Simulation summary

Cu substituting for Mo at the tetragonal MoSi2(110)/Ti-terminated TiN(111) coincidence interface, most open Mo site, solute density 1/0.71 nm⁻², coincidence cell 4:9, twist 0.1°, ε(TiN) = 0.9%, 0.6% / r2SCAN (remark: not checked against measurements; an idealized interface, with no sites tried inside the TiN) / solute binding energy relative to a substitutional site in bulk MoSi2, negative if bound: -2.33 eV
indium gallium zinc oxide (ZnInGaO4) (R3m, #160), Li substituting for Zn (LiZn), ordered model, q = -1, n_def = 1×10²⁰ cm⁻³, without phonon-carrier scattering / PBEsol (partly with r²SCAN force constants) + T-matrix and Boltzmann transport (remark: the same calculation in r2SCAN missed its lab check on dopants that give free carriers; the defect's scattering is probably a little low; the real, disordered material conducts heat much less well) / κ_lat perpendicular to c at 300 K: 22.7 W m⁻¹ K⁻¹ / c-axis lattice thermal conductivity κL at 300 K: 17.5 W m⁻¹ K⁻¹
alpha-germanium, N–C complex (NGe–CGe), at the measured lattice, charge -1, atom: Ge with 1 N at 1.94 Å and 3 Ge at 2.46 to 2.52 Å, 1.9 Å from the defect / r²SCAN ΔSCF (remark: such values missed their lab check; one k-point can split like atoms by about 0.3 eV) / ΔBE(Ge 2p) vs. defect-free bulk: 0.30 eV / initial-state Ge 2p binding-energy shift with respect to the pristine crystal: 0.16 eV / final-state contribution to the Ge 2p core-level shift relative to the perfect crystal: 0.14 eV
gas-phase dissociation Si(nPr)(OMe) → Si(nPr) + OCH3 / CCSD(T)//ωB97X-D3(BJ) (remark: not checked against measurements) / bond cleavage energy at 0 K: 4.73 eV
bare Mo(110), P atom (bonded to 4 Mo of the surface) of reacted PCl3 (split into P (on Mo) and 3 × Cl (on Mo)), coverage 0.89 per nm² / PBEsol ΔSCF on r²SCAN+rVV10 geometries (remark: not checked against measurements; other products may be lower) / P 2p3/2 chemical shift from phosphorus bonded to 3 Cl in the free PCl3 molecule, vacuum-referenced by adding the adsorbate-free surface's work function: -6.77 eV
NH2- and H-passivated Si(100)-2×1 (one of each per dimer, NH2 lining one side of the row and H the other), Zr atom (bonded to 4 Cl, and to 2 N of the surface) of intact adsorbed ZrCl4, coverage 0.85 × 10¹⁴ cm⁻² / r²SCAN ΔSCF on r²SCAN+rVV10 geometries (remark: not checked against measurements; less sure, as electrons probably drifted into a level that the hole pulls down; less sure for a transition metal in a compound) / Zr 3d5/2 binding energy shift relative to Zr bonded to 4 Cl in gas-phase ZrCl4: -3.07 eV / Zr 3d5/2 BE shift due to final-state effects, referenced to Zr with 4 bonded Cl neighbors in ZrCl4 vapor: -1.59 eV
hydroxylated rutile SnO2(110), with 4.7 terminal OH and 4.7 bridging OH per nm², after replacing 2.3 OH per nm² by F, 1.29 nm^2 surface supercell / rev-vdW-DF2//r²SCAN+rVV10 (remark: sensitive to the slab's thickness) / shift of the vacuum level from the unmodified surface, relative to the potential deep in the slab: 0.53 eV
Ge in place of one Cu atom 3.7 Å below the Cu(110) surface / RPBE on rescaled rev-vdW-DF2 geometries (remark: the same calculation in rev-vdW-DF2 missed its lab check on pure metals) / energy to replace one copper atom with germanium using the elemental solids as reservoirs: 0.06 eV
rutile TiO2 with 1 Hf for Ti in 8 formula units, (110) film clamped to the lattice of SnO2, space group P1 / PBEsol (remark: not checked against measurements; functionals give different space groups; for one orientation of the dopants) / softest optical mode frequency at Γ (24 atoms per cell, LO-TO splitting not included): 62 1/cm / highest zone-centre optical phonon frequency in the 24-atom cell without LO-TO splitting: 808 1/cm
gas-phase reaction In(OtBu) → In(OH) + Me2C=CH2 / r²SCAN-D4//PBE0-D3(BJ) (remark: not checked against measurements) / one-step enthalpy of the transition state relative to the reactants at 298 K: 240.2 kJ/mol
OH-terminated amorphous TiO2 (4.1 OH nm⁻²), reaction O-H* + Ru(tmm)(CO)3 → O-Ru(CO)3(tmm·H)* (Ru(tmm)(CO)3 = tricarbonyl(trimethylenemethane)ruthenium) at a full inhibitor layer of butanethiol (bound by BuSH + OH* → C4H9S* + H2O; 2.7 per nm²), 1.46 nm² periodic slab, gas held at 10 Pa / transition-state theory on rev-vdW-DF2//r²SCAN+rVV10 (remark: not checked against measurements; a higher saddle may lie on the way; a surface atom is drawn up, over an unknown barrier; an unconfirmed saddle; one patch of a glass that a learned potential made; the product can fall back, so it assumes a further step that takes 1 s; with estimated vibrations) / log10 of the net turnover frequency in s⁻¹ at 150 °C, neglecting competing reactions: -13.1 / log10 of the net turnover frequency in s⁻¹ at 250 °C, neglecting competing reactions: -12.4 / log10 of the net turnover frequency in s⁻¹ at 350 °C, neglecting competing reactions: -12.6
tetragonal (P4mm) PbTiO3(001) sandwiched between short-circuited Cr(001) electrodes, tFE = 17 cation layers, TiO2-terminated, BCC Cr strained to the ferroelectric's lattice, sharp interfaces, single domain / r²SCAN+rVV10 (remark: this method missed its lab check; carriers spilled into the film in r2SCAN+rVV10, so barriers and fields reflect a pinned band edge, not the interface; includes any change in the interface's bonding) / electron barrier change ΔΦn upon polarization switching (away from the electrode minus toward it): 0.55 eV / change in electron Schottky barrier height on polarization reversal, scaled to a thick film (P away from minus toward the electrode): 0.63 eV / eff. screening length: 0.030 Å
amorphous indium-gallium oxide (1:5 In:Ga), H atom (neighbours Ga at 1.63 Å (which has 3 O), In at 2.19 Å (4 O); nearest O at 2.57 and 2.79 Å) at an O vacancy holding one H (charge 0; as H on metal; the missing O was bonded to 1 In and 2 Ga; nearest metals In at 1.9 Å, Ga at 2.0 Å, Ga at 2.3 Å, Ga at 3.2 Å and Ga at 3.6 Å) / LAK on r²SCAN geometries (remark: not checked against measurements; a learned potential made the glass; this form is never the stable one in HSE06) / ¹H Fermi contact hyperfine coupling: 159 MHz / ¹H HFCC (smallest-magnitude principal component): 150 MHz / intermediate-magnitude principal value of the ¹H hyperfine tensor: 151 MHz / largest-magnitude principal value of the ¹H hyperfine tensor: 174 MHz
gas-phase addition reaction of MoOF4 with SiH2Cl2 giving Mo(SiH2ClO)ClF4 / PW6B95-D3(BJ)//ωB97X-D3(BJ) (remark: not checked against measurements) / enthalpy of reaction at 298 K: 25.2 kJ/mol
the reaction SiH3SiH2SiH2* → SiH2SiH2* + SiH3* on Si-terminated TaSi2(10-12) / r²SCAN+rVV10//rev-vdW-DF2 (remark: the same calculation in rev-vdW-DF2 missed its lab check) / activation energy from the adsorbed reactant: 0.29 eV
clean TiN(100) slab, Hf atom (in C6H18HfN3; bonded to 3 N, and to N of the surface) of the adsorbed product of the step Hf(NMe2)4 → Hf(NMe2)3* + NMe2*, coverage 0.86 × 10¹⁴ cm⁻² / PBEsol ΔSCF on r²SCAN+rVV10 geometries (remark: not checked against measurements; the program warned about the relaxation's electronic state; the product may have lower forms; less sure for a transition metal in a compound) / core-level Hf 4f7/2 binding-energy shift (relative to Hf bonded to 4 N in gaseous Hf(NMe2)4, after adding the adsorbate-free surface's work function): -1.74 eV
saddle point for the gas-phase MoF6 + Si2H6 → MoHF5 + SiH3SiH2F ligand-exchange reaction, singlet pathway / ωB97X-D3(BJ) / unsigned imaginary frequency νi: 237 1/cm / Mo–Si distance for the extra bond between the two reactants: 3.02 Å / MBO(Mo–Si) for the additional bond between reactants 1 and 2: 0.24 / sum of Hirshfeld charges on the atoms of the first reactant: -0.09 e
polar orthorhombic (Pca21) Hf0.5Zr0.5O2 with Ba on 6.25% of the cation sites and compensating vacancies on 3.12% of the O sites, (001) film at -2% biaxial strain, one quasi-random Hf15Zr15Ba2O62 cell, single domain, axis 1 the long one and 3 along the polarization as counted from fluorite / r2SCAN (remark: not checked against measurements; functionals disagree widely) / effective piezoelectric coefficient d33,f of a clamped film along the film normal: -2.37 pm/V
dissociative electron ionisation of an isolated BOF2 molecule giving neutral BOF, F⁺ and 2 outgoing electrons / ωB97M-V//ωB97X-D3(BJ) (remark: not checked against measurements) / thermochemical threshold at 0 K: 20.58 eV
disordered RuO2 on Ru(0001) with an OH density of 3.8 nm⁻² (ruthenium native-oxide model), reaction OH* + Hacac → acac* + H2O (Hacac = acetylacetone (enol)), simulation cell cross-section 1.57 nm² / r²SCAN+rVV10 (remark: this method missed its lab check on barriers; an unconfirmed saddle; one patch of a glass that a learned potential made) / Ea from the adsorbed state: 0.81 eV / ETS relative to the separated reactants: -0.61 eV
amorphous SiO2 surface with 4.1 OH groups per nm², gain peak (mostly the antisymmetric Si-O stretch of O bonded to two Si) in the infrared difference spectrum (after less before, reacting groups only, field normal to the surface, 20 cm-1 line width) of the step O-H* + SiMe3(NMe2) → O-SiMe2(NMe2)* + CH4, supercell cross-section 1.5 nm² / r²SCAN+rVV10 (remark: such values missed their lab check in r2SCAN+rVV10; one small patch, and a learned potential made the glass; noisy force constants; the product may have lower forms) / harmonic wavenumber: 1133 1/cm
Pt2Al3 (P-3m1), off-center C on Al's site, the 2d Al site / PBEsol (remark: not checked against measurements) / formation energy above that of the most favorable C site, at the Pt-rich extreme where the formation energy of a native defect falls to zero: 0.89 eV / formation energy above that of the most favorable C site, at the Al-rich extreme where the formation energy of a native defect falls to zero: 3.95 eV / formation energy above that of the most favorable C site, for chemical potentials at the middle of their allowed range: 2.07 eV
free-standing α-Al2O3(0001) thin film (corundum, R-3c, 8 cation layers), 4.8 × 4.8 × 13.0 Å cell setting, +2% equibiaxial strain, adsorbate-free / r²SCAN+rVV10 (remark: not checked against measurements) / σxx of the identically strained bulk (x ∥ 4.84 Å in-plane lattice vector, tensile > 0): 11.48 GPa / in-plane stress perpendicular to the 4.84 Å cell edge in the bulk crystal at the same strain (tensile positive): 11.48 GPa / abs(σxy) of the bulk at equal strain (x ∥ 4.84 Å cell edge, xy = film plane): 0.00 GPa / surface stress σs parallel to the 4.84 Å side of the cell (+ tensile, − compressive): -4.31 N/m / tension-positive surface stress at right angles to the cell's 4.84 Å side: -4.31 N/m / magnitude of the shear component of the surface stress along the 4.84 Å axis: 0.00 N/m
zinc-blende GaAs (F-43m), interstitial C, charge +1, spin 1/2, about C2v symmetry, nucleus: As with 4 Ga at 2.43 to 2.46 Å, 5.55 Å from the atom with the most spin, mean of 4 alike / r²SCAN on HSE06 geometries (remark: the isotropic part lacks core polarization; in a test radical the isotropic part was over 25% off the all-electron value) / A_iso(⁷⁵As): 20.4 MHz / ⁷⁵As anisotropic HFCC (A∥ − A_iso)/2: 4.49 MHz